We ran r2SCAN on LiSbO<sub>3</sub> [Pnna, orthorhombic] and found that its D<sub>calc</sub> is 5.42 g/cm3, its energy relative to the most stable decomposition products is -51 meV per atom and its atomisation energy per atom is 4.38 eV per atom. We ran r2SCAN on RbBaCaTeO<sub>5</sub>F [P4/nmm, tetragonal] and found that its D<sub>calc</sub> is 5.34 g/cm3, its energy relative to the most stable decomposition products is 12 meV per atom and its atomisation energy per atom is 4.70 eV per atom.